Compound; Space group; Method; Theoretical smallest valence-to-conduction band gap at the same k-point [eV]; Directionally averaged hole effective mass (harmonic mean) [m0]
C16H22N2O4S; P1; HSE06+D3(BJ); 2.634; 2.029